Task: estimate the r²SCAN result for TlNbO(P2O7) (P21/c).
Answer: closest P–O contact distance 1.48 Å, closest Nb–O contact distance 1.74 Å and closest Tl–O contact distance 2.57 Å

Task: estimate the r²SCAN result for ScMg2Cu9 (R-3m).
Answer: R(450 nm) 61 %, R(550 nm) 67 %, R(633 nm) 70 % and R(650 nm) 71 %

Task: estimate the r2SCAN+rVV10 result for TlF5 (Cm).
Answer: calculated smallest same-k valence-to-conduction gap with SOC 3.13 eV

Task: estimate the r2SCAN+rVV10 result for KNH2SeO3 (P21/c).
Answer: effective hole mass for density of states calculations 17 mₑ, N_V (300 K) 1.8e+21 cm^-3 and energy spacing of the two uppermost valence bands 0.00 eV

Q: What does r2SCAN+U give for K4TlPu3O12 (I4/m)?
A: The net magnetic moment μ is 0.25 μB/atom.

Task: estimate the r²SCAN result for Y4RuIr3 (P4/mmm).
Answer: mean atomic volume 19.8 Å³/atom

Q: What does r²SCAN give for Ca3Rh7B2 (R-3m)?
A: The bulk modulus B_0 is 144 GPa.

Task: estimate the r²SCAN result for PbMgHg2F8 (P2/m).
Answer: conduction-band effective mass 1.50 mₑ

Task: estimate the r2SCAN+U shifted to the HSE06 gap result for chromium(III) tantalate (Cmmm).
Answer: long-wavelength index of refraction 2.22, ε_inf 4.93, refractive index at 589 nm 2.29, long-wavelength birefringence 0.221, 589 nm birefringence 0.251 and photon energy hν at the 1 per micron onset of direct absorption 3.87 eV

Task: estimate the r2SCAN+rVV10 result for K2BaThSe4 (P2/m).
Answer: mean K Bader volume 22.5 Å3, mean Ba Bader volume 27.5 Å3, mean Th Bader volume 22.8 Å3 and mean Se Bader volume 42.7 Å3

Q: What does r²SCAN give for Sc3Ni6Zn2 (Im-3m)?
A: The Re(ε) at 633 nm is -13 and the ε_2 at 633 nm is 36.

Q: What does r²SCAN give for Ni4Ir3 (I4/mmm)?
A: The maximum spin moment within an atomic sphere is 0.87 μB.

Q: What does r2SCAN+rVV10 shifted to the HSE06 gap give for Rb4HCl2F (P2/m)?
A: The photon energy hν at the 1 per micron onset of direct absorption is 5.26 eV, the calculated onset energy in excess of the band gap E_g is 0.22 eV, the photon energy hν at the 10 per micron onset of direct absorption is 5.45 eV, the direct-transition absorption coefficient α(589 nm) is 0.00 per μm and the ideal PCE at 0.5 μm absorber thickness (direct transitions only) is 0.0 %.

Task: estimate the r²SCAN result for TiRu4Al3 (I4/mmm).
Answer: bulk modulus B_0 224 GPa

Task: estimate the HSE result for C6H14ClGdN10O7 (P-1).
Answer: calculated band-gap energy 5.42 eV

Q: What does r2SCAN+rVV10 give for KTl3Br6 (P21/c)?
A: The conduction-band effective mass is 10.00 mₑ.

Task: estimate the r²SCAN result for La2RuOsP2O2 (P-4m2).
Answer: electron occupation of the 5d subshell per lanthanum atom 1.4, E_F-referenced center of mass of the occupied La 5d partial DOS -4.00 eV, electron occupation of the 4f subshell per lanthanum atom 0.2, E_F-referenced center of mass of the occupied La 4f partial DOS -3.13 eV, electron occupation of the 4d subshell per ruthenium atom 7.5 and E_F-referenced center of mass of the occupied Ru 4d partial DOS -2.64 eV

Task: estimate the r2SCAN+U+rVV10 result for RbAgCuCl5 (C2/c).
Answer: calculated minimum vertical gap between the valence and conduction bands 0.33 eV

Task: estimate the r²SCAN result for Hf4GaC2P (P-6m2).
Answer: D(E_F) with spin-orbit interaction 0.32 per eV per atom

Task: estimate the r2SCAN shifted to the HSE06 gap result for NaH3As2O7 (C2/m).
Answer: refractive index for 589 nm light polarised parallel to the b-axis 1.64, refractive index at 589 nm normal to the ab plane 1.64 and refractive index n_a at 589 nm 1.66

Q: What does r²SCAN give for Ba6SrCa2 (P-6m2)?
A: The d_NN(Ba–Ba) is 4.00 Å, the closest Ba–Ca contact distance is 4.22 Å and the d_NN(Sr–Sr) is 4.40 Å.

Task: estimate the r²SCAN result for Nb4InAlC2 (P-6m2).
Answer: density of states at the Fermi level 0.44 per eV per atom

Q: What does r2SCAN+rVV10 give for Rb2Ni2PtSe4 (Fmmm)?
A: The electron effective mass along the a axis is 0.99 mₑ, the electron effective mass m_e* along the c direction is 1.1 mₑ and the electron m* (∥ b) is 2.2 mₑ.

Q: What does r²SCAN give for Ti5RuRh4 (P4/mmm)?
A: The elastic modulus c11 is 238 GPa, the elastic modulus c12 is 220 GPa, the elastic modulus c13 is 169 GPa, the elastic modulus c33 is 298 GPa, the elastic modulus c44 is 64.4 GPa and the elastic modulus c66 is 67.2 GPa.